DFT results

Crystal  Space group  System  Theory  Result
intermetallic Co₃AlCu₂  Amm2  -  DFT (PBEsol)  calculated band-gap energy 0.0 eV
FO₂Pd  C222₁  (010)-plane biaxial strain: +3%  PBEsol+DMFT  largest long-lived d-shell local moment in the paramagnetic state 0.746 μ_B; largest equal-time local magnetic moment of any d shell 1.284 μ_B
InSbTe₂  P4/mmm  -  MACE-MPA-0 (machine-learned potential)  lowest q = 0 optical phonon frequency ν_opt (minus sign if imaginary) -60.39 1/cm
intermetallic NiAg₂Al₃  P3m1  at the lattice parameters of NiAg₂In₃  DFT (PBEsol)  density of states within about 0.2 eV of the Fermi energy 0.433 states/eV per atom